Simulation summary

| Formula | Symmetry | Theory | Result | experiment |
|---|---|---|---|---|
| PbTiO3 (PTO) | Cc | r²SCAN shifted to the HSE06 gap | refractive index extrapolated to infinite wavelength 2.31; ε∞ 5.34; refractive index at a wavelength of 589 nm 2.42; long-wavelength birefringence 0.132; birefringence at 589 nm 0.156; V-number 16 | PbTiO3 (P4mm): electronic permittivity = 6.25; PbTiO3 (tetragonal, P4mm): refractive index = 2.75 (at 589 nm) |
| Al3 C3 Sc1 | P63/mmc | r²SCAN shifted to the HSE06 gap | refractive index extrapolated to infinite wavelength 2.98; ε∞ 8.90; refractive index at a wavelength of 589 nm 3.41; long-wavelength birefringence 0.163; birefringence at 589 nm 0.149; direct-transition absorption onset at α = 1 × 10⁴ cm⁻¹ 2.31 eV | - |